DFT results

orthorhombic NaCaP (Pnma)
functional: DFT-HSE06
theoretical bandgap: 2.34 eV

cubic Cs2SbIBr6 (Fm-3m)
functional: HSEsol
theoretical bandgap: 0.26 eV

PdICl (P21/c)
functional: r2SCAN+rVV10
theoretical bandgap: 1.11 eV

EuTcH8 (Amm2)
functional: DFT-r2SCAN
theoretical bandgap: 0.00 eV